First-principles data

ordered Sn0.5Ge0.5O2 (001) in No. 14 (5.1 Å film) was studied in DFT (LDA) (remark: doubtful: it includes the strain energy of another functional's geometry), where its surface energy equals 1.70 J/m².